aqueous cleavage of the Zn-O bond of Zn(OH)(H2O)2-OSn(OH)3 (a cluster model of an oxide of In, Ga, Zn or Sn, such as IGZO or ITO) by water, +3 explicit H2O, pure H2O, hydrolysis | PBE0-D3(BJ)/SMD//B3LYP-D4 (remark: this method missed its lab check; includes the metal's uptake of water; the metal may hold too few waters; forms with a further bridge, which can be much lower, were left out) | G$_{rel}$ of the reactant complex (RC) at 25 °C, with the infinitely separated reactants set to zero: -71.6 kJ mol⁻¹ | activation free energy ΔG‡ for breaking the Zn-O bond at 25 °C (referenced to infinitely separated reactants): -42.1 kJ mol⁻¹ | ΔG of the product complex vs. separated reactants (25 °C): -62.8 kJ mol⁻¹